First-principles data

1. amorphous InGaZnO4, Zn atom (bonded to 4 O at 1.97 to 2.00 Å), defect-free, quenched sample 2: r²SCAN (remark: such values missed their lab check; a learned potential made the glass; the sign means little, as η is near 1) ⁶⁷Zn NQCC (C_Q) 9.0 MHz, ηQ 1